Simulation summary

With RPBE on rescaled r2SCAN geometries, we obtain for a fluorine interstitial defect (F<sub>i</sub>) in RuTi in Pm-3m, No. 221 (p(HF) = p(H<sub>2</sub>) = 1 bar, assuming no compound formation) (remark: not checked against measurements) a log10 of the fluorine solubility (atoms per host atom) at 100 °C of -55.3, a log10 of the fluorine solubility (atoms per host atom) at 400 °C of -32.4 and a log10 of the fluorine solubility (atoms per host atom) at 800 °C of -21.7.
With r2SCAN+rVV10 on rescaled r2SCAN geometries, we obtain for F trapped at a vacancy in Os in P63/mmc (vacancies in equilibrium, under 1 bar each of HF and H2, if no compound forms) (remark: not checked against measurements) a log10 of the fluorine solubility (atoms per host atom) at 100 °C of -81.9, a log10 of the fluorine solubility (atoms per host atom) at 400 °C of -47.3 and a log10 of the fluorine solubility (atoms per host atom) at 800 °C of -31.2.
Calculations on interstitial F in Hf in P63/mmc (under 1 bar each of HF and H2, if no compound forms) with RPBE on rescaled r2SCAN geometries (remark: not checked against measurements; beyond the dilute limit, so only a formal value) yield a log10 of the fluorine solubility (atoms per host atom) at 100 °C of 0.5 and a log10 of the fluorine solubility (atoms per host atom) at 400 °C of -1.7.
Calculations on F trapped at a vacancy in Re in P6<sub>3</sub>/mmc, No. 194 (exposed to HF and H<sub>2</sub> at 1 bar each, equilibrium vacancy population, compound formation suppressed) with r2SCAN+rVV10 on rescaled r2SCAN geometries (remark: not checked against measurements) yield a log10 of the fluorine solubility (atoms per host atom) at 100 °C of -62.1, a log10 of the fluorine solubility (atoms per host atom) at 400 °C of -36.3 and a log10 of the fluorine solubility (atoms per host atom) at 800 °C of -24.3.